| Compound | Symmetry | Theory | λ_dip (reflectance) [nm] | Reflectance at the local minimum of the reflection spectrum [%] |
|---|---|---|---|---|
| tetragonal cerium disilicide (CeSi2) | No. 141 | r2SCAN | 510 | 51 |